Simulation summary

We ran PBEsol on AuRhLa2 (No. 160) and found that its second-order elastic constant C13 is 58.05 GPa, its second-order elastic constant C33 is 100.1 GPa, its second-order elastic constant C44 is 29.69 GPa, its unscreened plasma energy averaged over polarisation directions is 2.606 eV, its intraband plasma energy for polarisation parallel to the basal plane is 2.693 eV and its intraband plasma frequency ωp (E ∥ c) is 2.422 eV.
We ran PBEsol on L10 IrTa and found that its second-order elastic constant C13 is 222.9 GPa, its second-order elastic constant C33 is 505.1 GPa, its second-order elastic constant C44 is 150.6 GPa, its ν (Hill average) is 0.323, its vL (polycrystal) is 4.837 km s⁻¹ and its vt (polycrystal) is 2.473 km s⁻¹.